Computed values

Compound; System; Theory; Remark; Result
Al_In + F near the interface of amorphous HfO2 on amorphous In2O3; at a depth of 6.7 Å in amorphous In2O3 from interface 1; r2SCAN meta-GGA; "one site in one model; includes a wider rearrangement of the stack; not checked against measurements"; "binding energy of F relative to a free F atom (positive if bound), charge state 0 before and after binding 2.79 eV; binding energy of F relative to a free F atom (positive if bound), Fermi level at the VBM of amorphous In2O3 3.91 eV; detachment energy of fluorine as a free atom when the Fermi level lies at midgap of amorphous In2O3 3.35 eV; detachment energy of fluorine as a free atom when the Fermi level lies at the conduction band edge of amorphous In2O3 3.29 eV"
carbon dangling bond (three silicon neighbors) with added fluorine near the interface between SiO2 and the (11-20) face of 4H-SiC; distance 0.9 Å from interface 2 into 4H-SiC; r2SCAN meta-GGA; "one site in one model; the site was built around H, so may be tight; a lower structure may be missing; not checked against measurements"; "binding energy of F relative to a free F atom (positive if bound), charge state 0 before and after binding 3.12 eV; E_bind relative to an isolated F atom (Fermi energy at the 4H-SiC VBM, positive for exothermic binding) 3.12 eV"